Calculated properties

## Ir at the bcc Mo Σ9 (221)[1-10] symmetric tilt GB, one solute atom per 0.89 nm²
DFT-PBEsol results
remark: the same calculation in r2SCAN missed its lab check
E_seg at the most favorable segregation site, relative to a substitutional site in bulk Mo (negative if bound): -1.58 eV